At the B1WC level, an Er atom occupying a Gd lattice site in zircon-type VGdO₄ (1 out of 6) (remark: doubtful) shows a computed largest Eg near the Fermi energy of 2.818 eV.
At the HSE06 hybrid DFT level, a Se atom occupying a S lattice site (site 2 of 6) in trigonal Cd₅MgS₆ in P3m1 (1 out of 18) shows a computed largest Eg near the Fermi energy of 2.277 eV and a computed HOMO-LUMO gap of 2.277 eV.
According to optB88-vdW, trigonal PtSn₄S₉Se in P3m1 has a computed largest Eg near the Fermi energy of 0.757 eV and a computed HOMO-LUMO gap of 0.757 eV.
According to DD-r2SCANH, tetragonal AgKF₄ in I4/mcm (remark: doubtful) has a computed largest Eg near the Fermi energy of 6.969 eV.